Calculated properties

## SnGe5Se3Te3 in Cm
LDA results
remark: doubtful: it includes the strain energy of another functional's geometry
enthalpy of formation: -0.21 eV per atom

## Ag7In3 in C2/m
PET-OMat-S (machine-learned potential) results
enthalpy of formation: -0.04 eV per atom

## Cu4Zn2SiGeS8 in C2
HSE06 results
remark: doubtful: it includes the strain energy of another functional's geometry
enthalpy of formation: -0.62 eV per atom

## Sr3Au2Pb4 in C2/m
MACE-MPA-0 (machine-learned potential) results
enthalpy of formation: -0.49 eV per atom

## Ga3Al2P4Sb in Imm2
r²SCAN results
enthalpy of formation: -0.49 eV per atom

## Ca6SeTeS4 in C2
PET-OMat-S (machine-learned potential) results
enthalpy of formation: -2.02 eV per atom

## Cs4IrS3O in P1
SevenNet-0 (machine-learned potential) results
remark: not the ground state
enthalpy of formation: -0.87 eV per atom

## SrPdZnGa2 in I-4m2
r²SCAN results
enthalpy of formation: -0.56 eV per atom

## AsO2 in Pnma, sheet, 1 layer
r2SCAN+D3(BJ) results
enthalpy of formation: -1.11 eV per atom

## TiSiC2 in P-4m2
r²SCAN results
enthalpy of formation: -0.19 eV per atom

## Ba3In4Ge2 in C2/m
PBEsol results
enthalpy of formation: -0.50 eV per atom

## BaMgS2 in Pnma
PBEsol+D3(BJ) results
remark: doubtful: it includes the strain energy of another functional's geometry
enthalpy of formation: -1.90 eV per atom

## MgSc2B6 in P6/mmm
HSE06 results
remark: doubtful: it includes the strain energy of another functional's geometry
enthalpy of formation: -0.66 eV per atom

## Zn3CdSTe3 in R3m
PET-OMat-S (machine-learned potential) results
enthalpy of formation: -0.50 eV per atom

## Cs4Pb3GeSb4 in Cm
r²SCAN results
enthalpy of formation: -0.41 eV per atom

## V5RhPt4 in P4/mmm
optB88-vdW results
remark: doubtful: it includes the strain energy of another functional's geometry
enthalpy of formation: -0.53 eV per atom

## Y3Al2S6 in C2/m
r²SCAN results
enthalpy of formation: -1.66 eV per atom

## La2CoIr3 in R-3m
HSE06 results
enthalpy of formation: -0.50 eV per atom

## Y7CoI12 in R-3
PBEsol results
enthalpy of formation: -1.43 eV per atom

## keithconnite (Pd20Te7)
LDA results
remark: doubtful: it includes the strain energy of another functional's geometry
enthalpy of formation: -0.23 eV per atom

## Ni3PtTiSi3 in Cmm2
r²SCAN results
enthalpy of formation: -0.39 eV per atom

## Ti5Zn4Al in P4/mmm
LDA results
remark: doubtful: it includes the strain energy of another functional's geometry
enthalpy of formation: -0.26 eV per atom

## Mg5CdGa2 in Amm2
LDA results
remark: doubtful: it includes the strain energy of another functional's geometry
enthalpy of formation: -0.10 eV per atom

## MgZn2P2 in P-3m1
PBEsol results
enthalpy of formation: -0.38 eV per atom

## Sr3Zn2Sn4 in C2/m
LDA results
remark: doubtful: it includes the strain energy of another functional's geometry
enthalpy of formation: -0.54 eV per atom

## SbSe in C2/m, two-dimensional (2D) nanosheet, 1 layer
MACE-MPA-0 (machine-learned potential) results
remark: doubtful: it includes the strain energy of another functional's geometry
enthalpy of formation: -0.11 eV per atom

## V3Mo2Sn in Cmmm
AM05 results
remark: doubtful: it includes the strain energy of another functional's geometry
enthalpy of formation: -0.06 eV per atom

## SrThBr6 in Pmma, two-dimensional (2D) nanosheet, 1 layer
PET-OMat-S+D3(BJ) (machine-learned potential) results
enthalpy of formation: -2.14 eV per atom

## In4Ga2Sb5P in C2
HSE06 results
enthalpy of formation: 0.03 eV per atom

## Nb2Sn3S6Se4 in Cm, two-dimensional (2D) nanosheet, 1 layer
rVV10 results
enthalpy of formation: -0.53 eV per atom

## Cd3S2Se in Fdd2
PBEsol+D3(BJ) results
remark: doubtful: it includes the strain energy of another functional's geometry
enthalpy of formation: -0.61 eV per atom

## Zr8Ga4BC3 in R-3m
r²SCAN results
enthalpy of formation: -0.78 eV per atom